Simulation summary

r2SCAN predicts that ZrHS (P4/nmm, No. 129) has a net magnetic moment μ of 0.00 μB per atom.